Calculated properties

At the DFT (r2SCAN) level, a Ga atom (neighbours O at 1.78, 1.84, 1.87 and 1.89 Å; nearest metal In at 2.81 Å) in amorphous InGaZnO4 quenched at 270 K/ps (sample 1, generated by quenching, no defect introduced) (remark: not checked against measurements; a learned potential made the glass) shows an initial-state ΔBE(Ga 1s) vs. the Ga mean in the defect-free film of 0.16 eV.